Calculated properties

Formula; System; Method; Shortest Al-Ru interatomic distance around the antisite [Å]; Nearest-neighbor Al-Al separation around the Al antisite [Å]; Site volume of the Al antisite atom by Voronoi analysis [Å^3]
Al_Ru at the Σ5 (210)[001] STGB of CsCl-type RuAl; lowest-energy site, one antisite per 1.19 nm²; r²SCAN; 2.47; 2.56; 14.7